First-principles data

With r2SCAN, we obtain for Rb<sub>2</sub>VCl<sub>3</sub>F in Immm, no. 71 (uniaxial [001] strain of +1.6%) (remark: not the ground state; without LO-TO splitting) a highest phonon wavenumber at q = 0 (without LO–TO splitting) of 367 cm⁻¹.
Calculations on AlP in P42/mnm (+3% biaxial strain in the (100) plane) with r2SCAN+D3(BJ)-ATM (remark: without LO-TO splitting) yield a highest phonon wavenumber at q = 0 (without LO–TO splitting) of 446 cm⁻¹.
With r2SCAN, we obtain for Ga<sub>3</sub>B<sub>2</sub>P<sub>3</sub>Sb<sub>2</sub> in R3m, no. 160 ((0001)-plane biaxial strain: +1%) (remark: without LO-TO splitting) a highest phonon wavenumber at q = 0 (without LO–TO splitting) of 675 cm⁻¹.
With r2SCAN, we obtain for SnPtS4 in P2/m (remark: without LO-TO splitting) a highest phonon wavenumber at q = 0 (without LO–TO splitting) of 381 cm⁻¹.